Q: What does harmonic transition-state theory on rev-vdW-DF2 give for the reaction SiH3CH3* → SiH2CH3* + H* on Si-terminated tetragonal MoSi2(112) precovered with 6.5 Br per nm² (1.24 nm² cell) (remark: this method missed its lab check on clean surfaces' barriers; the surface itself rearranges; the layer rearranges into a higher form than its reference, and a lower one may exist; the layer has a lower arrangement that the search missed)?
A: The 300 °C reverse rate constant per site at unit coverages, log10(k/s⁻¹) is 1.7.

Task: estimate the harmonic transition-state theory on RPBE//rev-vdW-DF2 result for CH₃CH₂OH* → CH₃CH₂O* + H* on Ru(0001) precovered with 4.9 C₂H₅/nm² (1.02 nm² cell) (remark: the layer has a lower arrangement that the search missed; the layer rearranges into a lower form than its reference; the search may have missed a lower arrangement of the layer).
Answer: 300 °C reverse rate constant per site at unit coverages, log10(k/s⁻¹) 6.9

Task: estimate the harmonic transition-state theory on rev-vdW-DF2 result for the reaction RuCl4* + Si* → RuCl3* + SiCl* on Ru/Si-terminated CsCl-type RuSi(110) precovered with 14.4 Si per nm² (0.97 nm² cell) (remark: this method missed its lab check on clean surfaces' barriers; the surface itself rearranges; the layer rearranges into a higher form than its reference, and a lower one may exist; an adsorbed state may be short-lived; only an estimate, as no saddle converged).
Answer: 300 °C reverse rate constant per site at unit coverages, log10(k/s⁻¹) -26.4

Task: estimate the harmonic transition-state theory on optB88-vdW//rev-vdW-DF2 result for H abstraction from adsorbed SiH₃OC(CH₃)(CHC(CH₃)(O)), giving SiH₂OC(CH₃)(CHC(CH₃)(O))* + H*, on Rh(100) (remark: the same calculation in rev-vdW-DF2 missed its lab check on barriers; it probably has a faster way to split; no saddle, as the path falls straight to the products; a reactant or product has no intact minimum; further bonds break past the saddle).
Answer: 300 °C reverse rate constant per site at unit coverages, log10(k/s⁻¹) -7.2